At the r²SCAN level, ordered SrGa0.75Al0.25 (Pmm2, orthorhombic) shows a R(450 nm) of 42 %, a R(550 nm) of 44 %, a R(633 nm) of 43 % and a R(650 nm) of 44 %.